Simulation summary

With r²SCAN+rVV10, we obtain for BaSn2Bi (Cm) an electrons per atom (filled shells, Bi 6s) of 1.9, a band centre from the Fermi level (filled shells, Bi 6s) of -10.75 eV, an electrons per atom (filled shells, Bi 6p) of 3.5 and a band centre from the Fermi level (filled shells, Bi 6p) of -2.37 eV. Calculations on Pd6Sb2Se (P-62m) with r2SCAN yield a colour CIELAB (L*) of 79, a colour CIELAB (a*) of -4, a colour CIELAB (b*) of 12 and a colour CIELAB (C*) of 12. Calculations on MgCuSn (P-62m) with r2SCAN yield a resistivity times mean free path along worst axis of 19.3 ×10⁻¹⁶ Ω m². With r2SCAN, we obtain for ordered MgIn$_{3.75}$Ga$_{0.25}$ (P4/mmm) a permittivity at 633 nm (ε1) of -43 and a permittivity at 633 nm (ε2) of 14.